Computed values

When K2YSbTe4 (space group P2/m, No. 10) is calculated with DFT (r2SCAN), the lattice parameter a is 7.829 angstrom, the unit-cell edge length b is 4.490 angstrom and the c lattice constant is 8.561 angstrom.
We ran DFT (LDA) on the (010) surface of SrSn2Te3 (space group Immm) (9.6 Å film) (remark: doubtful: it includes the strain energy of another functional's geometry) and found that its surface energy is 0.39 J/m².
We ran HISS on a (11-20) film of CaLa2Ir (about 8 Å thick (on the ordered crystal's own axes)) and found that its calculated band-gap energy is 0.00 eV.
We ran hybrid DFT (HSE06) on the (11-20) surface plane of Lu2Te3 (space group R-3, No. 148) (d_slab = 14.6 Å) and found that its calculated band-gap energy is 1.80 eV.
When the (110) surface of YbHg (space group Pm-3m) (15.6 Å film) is calculated with r2SCAN+SOC (remark: doubtful), the density of states N(E) averaged over approximately EF ± 0.2 eV is 4.828 states/eV per atom.
When Cd3ZnO4 (space group Cmmm) is calculated with DFT (r2SCAN), the lattice parameter a is 6.528 angstrom, the unit-cell edge length b is 9.162 angstrom and the c lattice constant is 3.278 angstrom.
We ran DSH on a V_Cd[0] center in MgCdSTe (space group Pmm2, No. 25) (supercell of 32 atoms) and found that its calculated largest energy gap near the Fermi level is 2.123 eV and its calculated ε(lowest unoccupied) − ε(highest occupied) is 2.123 eV.
When Ba2AuCu (space group Amm2, No. 38) is calculated with DFT (r2SCAN), the ΔHf is -0.39 eV/atom.
We ran DFT-PBEsol on Zn substituting for Al in Ta2MoAlN2 (space group P4/nmm) (1 in 8) (remark: doubtful) and found that its ΔE_sub is 0.19 eV.
We ran hybrid DFT (HSE06) on a P_C center (site 5 of 8) in TaSiC2 (space group Cm, No. 8) (1/24 substitution) and found that its density of states N(E) averaged over approximately EF ± 0.4 eV is 0.234 states/eV per atom.
We ran hybrid DFT (HSE06) on the (110) surface of IrPtSi (space group F-43m) (11.9 Å film) and found that its work function Φ is 5.14 eV.
When Sc4AgCu2Ga (space group R-3m) is calculated with DFT (r2SCAN), the density of states N(E) averaged over approximately EF ± 0.4 eV is 0.716 states/eV per atom.
We ran DFT (r2SCAN) on a C_i[0] center in Ti3Mo3Al2 (space group R32, No. 155) (32-atom cell, μi = μi(pure element)) and found that its E_form is 0.71 eV.
When a C_Si center in hexagonal WSi2 (space group P6222, No. 180) (1/18 substitution) is calculated with DFT-PBEsol, the ΔE_sub is 3.81 eV.
When MgPt3Ga3 (space group R-3, No. 148) is calculated with PET-OMAD-S (machine-learned potential) (remark: without LO-TO splitting), the highest optical phonon frequency at Γ is 274 cm⁻¹.
When LaYIr2P2O2 (space group P4mm, No. 99) is calculated with vdW-DF-cx, the density of states N(E) averaged over approximately EF ± 0.4 eV is 0.359 states/eV per atom.